formula & symmetry & system & method & remark & result & experiment \\
\hline
SrTe6Zr & - & 2D sheet & PBEsol & - & density of states within about 0.2 eV of the Fermi level 0.385 states/eV per atom & - \\
CaPbTi2O6 & I-42m & - & PBE & doubtful & hole mass (harmonic mean over directions) 1.310 m_e & - \\
alpha-SnO & P4/nmm & -3.6% biaxial strain in the (001) plane, other dimensions held & PBE+D3(BJ) & - & density of states within about 0.2 eV of the Fermi level 0.084 states/eV per atom; mean in-plane stress, positive in tension -7.070 GPa & - \\
Ba2Ni3P4 & Ibam & - & PBE & - & lattice constant a 9.258 Å; lattice constant b 12.27 Å; lattice constant c 5.934 Å & - \\
Ge3KP3 & Pmc21 & - & PET-MAD-S 1.6+D3(BJ) (machine-learned potential) & - & volume 24.9 Å³ per atom & - \\
ordered PbZr0.5Ti0.5O3 & Pmm2 & (001) biaxial strain, ε = +1% & r2SCAN & - & volume 13.9 Å³ per atom & - \\
ordered Mg0.75Zn0.25S0.5Se0.5 & I4/mmm & +0.75% [100] uniaxial strain & HSE06@PBE & - & calculated band gap 0.98 eV & - \\
wurtzite SeZn & P63mc & - & LDA & - & calculated smallest direct gap 1.075 eV & band gap = 2.8 eV (wurtzite) \\
ordered In0.5Ga1.5O3 & R3 & ε = +1.5% along [0001], all other strain components zero & PET-OMAD-S (machine-learned potential) & - & energy relative to the unstrained cell 2.061 meV/atom; uniaxial stress, positive in tension 4.126 GPa & - \\
BiC2Ta & R3m & - & MACE-MPA-0+D3(BJ) (machine-learned potential) & doubtful: it relaxed to a cell whose proportions differ from the given one's by over 8% & energy of formation 0.69 eV per atom & - \\
FNiO3V & P21/m & - & PBE+U & - & energy of formation -2.14 eV per atom & - \\
Au2Cu2InSn & I4mm & - & PET-OMAD-S (machine-learned potential) & - & volume 17.5 Å³ per atom & - \\